formula  symmetry  case  method  remark  result
Sr2Zn2O2SeS  P3m1  Li on Sr's site, site 1b at 1/3 2/3 0.49  r2SCAN with HSE06 band edges  further charges may be stable  (0/−) defect level above the top of the valence band 0.28 eV; (0/−) defect level below the bottom of the conduction band 2.81 eV
S3 Si1 Tl2  P-1  missing thallium atom, site 2i at 0.31 0.26 0.61  r2SCAN+rVV10 with HSE06 band edges  further charges may be stable  (0/−) defect level above the top of the valence band 0.30 eV; (0/−) defect level below the bottom of the conduction band 2.34 eV
kappa-alumina  -  beryllium-for-aluminum substitution, site 4a at 0.18 0.35 0.2  r2SCAN with HSE06 band edges  further charges may be stable  (0/−) defect level above the top of the valence band 1.63 eV; (0/−) defect level below the bottom of the conduction band 5.37 eV
Be1 Cu2 S4 Sn1  I-42m  magnesium-for-copper substitution  r2SCAN with HSE06 band edges  further charges may be stable  (+/0) defect level above the top of the valence band 1.13 eV; (+/0) defect level below the bottom of the conduction band 0.03 eV
As1 Ba2 Br1 Se3  Pnma  tin-for-arsenic substitution  r2SCAN+rVV10 with HSE06 band edges  -  (0/−) defect level above the top of the valence band 0.86 eV; (0/−) defect level below the bottom of the conduction band 1.73 eV
BaPtCl6 (barium hexachloroplatinate)  C2/c  chlorine self-interstitial  HSE06  -  (+/0) defect level above the top of the valence band 1.83 eV; (+/0) defect level below the bottom of the conduction band 1.27 eV; (0/−) defect level above the top of the valence band 2.19 eV; (0/−) defect level below the bottom of the conduction band 0.91 eV
Ge1 O6 Ta2  Cc  titanium-for-tantalum substitution, site 4a at 0.16 0.25 0.37  HSE06  -  (+/0) defect level above the top of the valence band 0.58 eV; (+/0) defect level below the bottom of the conduction band 2.72 eV; (0/−) defect level above the top of the valence band 0.66 eV; (0/−) defect level below the bottom of the conduction band 2.64 eV; (−/2−) defect level above the top of the valence band 2.60 eV; (−/2−) defect level below the bottom of the conduction band 0.70 eV
zinc blende SiGe  -  complex of a phosphorus-for-germanium substitution and a carbon-for-silicon substitution, an ordered alloy  r2SCAN  C_Si–P_Ge(+1) can rearrange into a lower defect; C_Si–P_Ge(0) can rearrange into a lower defect  (+/0) defect level above the top of the valence band 0.29 eV
Cs1 Na1 Te1  P4/nmm  magnesium-for-sodium substitution  HSE06  further charges may be stable  (+/0) defect level above the top of the valence band 2.84 eV; (+/0) defect level below the bottom of the conduction band 0.06 eV
α-lithium hexafluoroaluminate  -  beryllium-for-aluminum substitution  HSE06  further charges may be stable  (0/−) defect level above the top of the valence band 1.79 eV; (0/−) defect level below the bottom of the conduction band 8.91 eV
monoclinic ZrO2  P21/c  N on O's site next to interstitial H  r2SCAN  -  (2+/0) defect level above the top of the valence band 0.93 eV; (0/2−) defect level above the top of the valence band 3.71 eV
rhombohedral yttrium oxyfluoride  -  magnesium-for-yttrium substitution  HSE06  further charges may be stable  (2+/+) defect level above the top of the valence band 0.82 eV; (2+/+) defect level below the bottom of the conduction band 5.83 eV; (+/−) defect level above the top of the valence band 1.71 eV; (+/−) defect level below the bottom of the conduction band 4.93 eV
Ag1 In3 P2 Se2  P-4m2  selenium on the phosphorus site  r2SCAN+rVV10 with HSE06 band edges  -  (+/0) defect level above the top of the valence band 0.93 eV; (+/0) defect level below the bottom of the conduction band 0.01 eV
Ag1 Ca1 Sb1 Te3  P2_1/m  missing silver atom  DD-RSH-CAM  -  (0/−) defect level above the top of the valence band 0.00 eV; (0/−) defect level below the bottom of the conduction band 1.23 eV
Rb4Th2(P2Se6)3  P-1  Se vacancy, site 2i at 0.27 0.03 0.98  r2SCAN+rVV10 with HSE06 band edges  further charges may be stable; From another starting structure this defect rearranged the whole cell, so a lower form exists, its energies are upper limits, and its levels may be wrong  (+/0) defect level above the top of the valence band 0.23 eV; (+/0) defect level below the bottom of the conduction band 2.10 eV
2H-molybdenum ditelluride  P6_3/mmc  fluorine-for-tellurium substitution  HSE06  -  (+/0) defect level above the top of the valence band 0.52 eV; (+/0) defect level below the bottom of the conduction band 0.68 eV